Calculated properties

formula  symmetry  method  result
ErSeI  Pmmn  r²SCAN+rVV10  ρ 6.05 g/cm^3; E_compound − E_competing phases -9 meV atom⁻¹
Zr6ZnIn5  Cmmm  r2SCAN  ρ 7.68 g/cm^3; E_compound − E_competing phases 18 meV atom⁻¹; cohesive energy Ec 4.36 eV per atom; density of states at the Fermi level 0.66 per eV per atom
Ca2ZnSe3  Cc  r²SCAN+rVV10  ρ 4.11 g/cm^3; E_compound − E_competing phases 131 meV atom⁻¹; cohesive energy Ec 4.07 eV per atom
IrAl3  P63/mmc  PBEsol  ρ 7.43 g/cm^3; E_compound − E_competing phases 12 meV atom⁻¹; density of states at the Fermi level 0.25 per eV per atom
Ga4Se  I4/m  r²SCAN+rVV10  ρ 6.24 g/cm^3; E_compound − E_competing phases 342 meV atom⁻¹; cohesive energy Ec 2.89 eV per atom; density of states at the Fermi level 0.32 per eV per atom
BaIn2  Imma  r2SCAN  ρ 6.23 g/cm^3; E_compound − E_competing phases -74 meV atom⁻¹; cohesive energy Ec 2.93 eV per atom; density of states at the Fermi level 0.19 per eV per atom
Y3NiSn2  Pnma  r²SCAN+rVV10  ρ 6.19 g/cm^3; E_compound − E_competing phases 12 meV atom⁻¹; cohesive energy Ec 4.93 eV per atom; density of states at the Fermi level 0.50 per eV per atom
Pt7Sb  Fm-3m  r2SCAN  ρ 19.40 g/cm^3; E_compound − E_competing phases 34 meV atom⁻¹; cohesive energy Ec 5.39 eV per atom; density of states at the Fermi level 1.17 per eV per atom